First-principles data

compound & symmetry & functional & result \\
\hline
rhombohedral Y$_2$Se$_3$ & R$\bar{3}$c, rhombohedral & SOGGA & average volume per atom 27.7 Å^3/atom \\
orthorhombic IrSi$_2$ & Cmce, orthorhombic & LDA & density of electronic states g(E) within roughly 0.4 eV on either side of the Fermi level 0.254 states/eV per atom \\